{"compound": "InAlPAs", "space_group": "R3m, #160", "method": "AM05", "remark": "doubtful: it includes the strain energy of another functional's geometry", "E_form [eV per atom]": -0.31}
{"compound": "CaAl2Si2-type BaMg2As2", "space_group": "P-3m1", "method": "MACE-MPA-0+D3(BJ) (machine-learned potential)", "E_form [eV per atom]": -0.95}
{"compound": "Mn2SbBr", "space_group": "R3m, #160", "method": "PBEsol", "remark": "doubtful: it includes the strain energy of another functional's geometry", "E_form [eV per atom]": 0.09}
{"compound": "Li2PtP2O7", "space_group": "Imma, #74", "method": "PBE", "E_form [eV per atom]": -1.95}
{"compound": "Pt4GeSi3", "space_group": "Pm, #6", "method": "SevenNet-l3i5 (machine-learned potential)", "E_form [eV per atom]": -0.63}
{"compound": "Ta5P6", "space_group": "P6_3/mcm, #193", "method": "vdW-DF-C09", "remark": "doubtful: it includes the strain energy of another functional's geometry", "E_form [eV per atom]": -0.60}
{"compound": "HfTiSe4", "space_group": "Cmmm, #65", "method": "MACE-MPA-0 (machine-learned potential)", "E_form [eV per atom]": -1.07}
{"compound": "WZ InAs", "expt.": "InAs (F-43m): formation enthalpy -58.6 kJ/mol (298 K)", "method": "LDA", "E_form [eV per atom]": -0.19}
{"compound": "YGa5N6", "space_group": "Cm", "method": "r2SCAN", "remark": "doubtful: it includes the strain energy of another functional's geometry", "E_form [eV per atom]": -0.70}
{"compound": "CoCu", "space_group": "P-6m2", "method": "WC", "E_form [eV per atom]": 0.16}
{"compound": "ScGaO3", "space_group": "R32, #155", "method": "PBE", "E_form [eV per atom]": -2.61}
{"compound": "RbKCrO3", "space_group": "Cmce", "method": "PBE+U", "E_form [eV per atom]": -1.99}
{"compound": "PtTiSi", "space_group": "F-43m", "method": "WC", "remark": "doubtful: it includes the strain energy of another functional's geometry", "E_form [eV per atom]": -0.63}
{"compound": "Ag8S", "space_group": "Immm, #71", "system": "input structure: Imm2", "method": "LDA", "E_form [eV per atom]": 0.21}
{"compound": "Sn3S4Se2", "space_group": "P-3m1", "method": "PBE+D3(BJ)", "E_form [eV per atom]": -0.48}
{"compound": "BiSc6InN8", "space_group": "C2/m, #12", "method": "SevenNet-0 (machine-learned potential)", "E_form [eV per atom]": -1.32}